cubic BaSnO3 in Pm-3m, neutral Sn vacancy, 40-atom cell, from the pure elements | PBE+D3(BJ) (remark: doubtful: it includes the strain energy of another functional's geometry) | energy of formation: 10.10 eV
PtCoFe6 in R-3m, neutral Fe vacancy (next to 3 Co, 10 Fe and 1 Pt), 32-atom cell, from the pure elements | MACE-MPA-0 (machine-learned potential) | energy of formation: 2.08 eV
NaBiAsBr in R3m, neutral Bi vacancy, 28-atom cell, from the pure elements | r2SCAN+D3(BJ) | energy of formation: 3.04 eV
CsKF2 in P4/mmm, neutral K vacancy, 32-atom cell, from the pure elements | vdW-DF2 (remark: doubtful: it includes the strain energy of another functional's geometry) | energy of formation: 5.45 eV
Hf6AlSiC4 in P-6m2, neutral Si self-interstitial, 36-atom cell, from the pure elements | PBEsol (remark: doubtful: it includes the strain energy of another functional's geometry) | energy of formation: -0.25 eV
Ti3CN2 in P-3m1, neutral Ti vacancy (next to 6 N), 24-atom cell, from the pure elements | LDA (remark: doubtful: it includes the strain energy of another functional's geometry) | energy of formation: 4.97 eV
TaNb2P3 in P-6m2, neutral P-on-Nb antisite, 24-atom cell, from the pure elements | LAK (remark: doubtful: it includes the strain energy of another functional's geometry) | energy of formation: 5.30 eV
Ag3Cu3AlSn in Pm, neutral Al vacancy, 32-atom cell, from the pure elements | r2SCAN | energy of formation: 1.60 eV
rock-salt HfN in Fm-3m, neutral Hf vacancy, 32-atom cell, N-rich | PBE | energy of formation: -1.54 eV
CuAl7 in Cmmm, neutral Cu-on-Al antisite (next to 11 Al and 1 Cu), 32-atom cell, Cu-rich | PBE | energy of formation: -0.26 eV
FeNiP in P-62m, neutral Fe-on-Ni antisite, 27-atom cell, from the pure elements | SevenNet-0 (machine-learned potential) | energy of formation: -0.19 eV
InGa4AlN6 in Cm, neutral O interstitial, 36-atom cell, from the pure elements | PBEsol+D3 (remark: doubtful: it includes the strain energy of another functional's geometry) | energy of formation: 1.11 eV
SnBiSbTe4 in R3m, neutral Sb vacancy, 28-atom cell, from the pure elements | rev-vdW-DF2 | energy of formation: 1.48 eV
Cd2HgZnSe4 in P3m1, neutral Se vacancy (next to 1 Cd and 3 Hg), 32-atom cell, from the pure elements | PET-MAD-S 1.6 (machine-learned potential) | energy of formation: 1.65 eV
BaSrCd4As4 in P-3m1, neutral Ba-on-Cd antisite (site 1 of 2), 30-atom cell, from the pure elements | PBE | energy of formation: -0.31 eV
HfTiO4 in Pc, neutral O vacancy (next to 2 Hf and 2 Ti), 24-atom cell, from the pure elements | PBEsol (remark: doubtful) | energy of formation: 5.65 eV
Ge2Si7C3 in Cm, neutral Ge-on-C antisite (site 1 of 3), 36-atom cell, from the pure elements | MACE-MPA-0 (machine-learned potential) | energy of formation: -0.81 eV
RhIr3O8 in Cmmm, neutral Ir vacancy (site 2 of 2), 24-atom cell, from the pure elements | RPBE (remark: doubtful: it includes the strain energy of another functional's geometry) | energy of formation: 2.56 eV
InAlPAs in P3m1, neutral P vacancy, 36-atom cell, from the pure elements | PBEsol | energy of formation: 3.15 eV
α-GaF3, neutral Cu interstitial, 32-atom cell, F-rich | MS2 (remark: doubtful: it includes the strain energy of another functional's geometry) | energy of formation: 3.43 eV
alpha-Zn3P2 in P4_2/nmc, neutral H interstitial, 40-atom cell, P-rich | PET-MAD-S 1.6 (machine-learned potential) | energy of formation: 0.96 eV
Ga2Al3P3As2 in Imm2, neutral Ga-on-As antisite, 30-atom cell, from the pure elements | PBE | energy of formation: 2.91 eV
InGaTe2, neutral In-on-Te antisite (next to 3 Ga) in a sheet, 36-atom cell, from the pure elements | PET-OMat-S+D3(BJ) (machine-learned potential) | energy of formation: 1.89 eV
AlB2-type YSi2, neutral Y vacancy, 24-atom cell, Y-rich | PBEsol | energy of formation: 3.51 eV
HgZnSeTe in R3m, neutral Te self-interstitial, 28-atom cell, from the pure elements | PET-OMat-S (machine-learned potential) | energy of formation: 1.80 eV
MgCdTe2 in P3m1, neutral Cd-on-Mg antisite, 36-atom cell, from the pure elements | WC | energy of formation: 1.05 eV
hexagonal NiSe in P63/mmc, neutral Ni-on-Se antisite, 32-atom cell, Ni-rich | SCAN (remark: doubtful: it includes the strain energy of another functional's geometry) | energy of formation: 1.13 eV
In3AlO6 in R3, neutral Al-on-In antisite (site 1 of 3), 40-atom cell, from the pure elements | SevenNet-l3i5 (machine-learned potential) | energy of formation: -2.70 eV
Ti4C3N in Pm-3m, neutral C interstitial, 32-atom cell, from the pure elements | SevenNet-0 (machine-learned potential) | energy of formation: 3.03 eV
Sc2InN3 in Immm, neutral Sc-on-In antisite, 30-atom cell, from the pure elements | PBEsol | energy of formation: -4.67 eV
W2SSeTe2 in P3m1, neutral H interstitial, 24-atom cell, from the pure elements | optB88-vdW | energy of formation: 0.92 eV
Hf2SSe2Te in P3m1, neutral Hf interstitial, under +1.2% of biaxial strain in the (0001) plane (on the ordered crystal's own axes), 24-atom cell, from the pure elements | PET-OMat-S (machine-learned potential) (remark: doubtful: it includes the strain energy of another functional's geometry) | energy of formation: -0.85 eV